Simulation summary

crystal  symmetry  functional  remark  longitudinal sound velocity vl (polycrystalline) [km s⁻¹]  polycrystalline shear wave velocity [km s⁻¹]  elastic-constant Debye temperature TD [K]
cubic Au₆MgAl  Fm3̄m  PET-OMat-S (machine-learned potential)  -  3.127  1.035  135.0
HfZr2Ti3N6  C2/m  GGA-PBEsol  doubtful: it relaxed to a cell whose proportions differ from the given one's by over 8%  8.086  4.711  710.4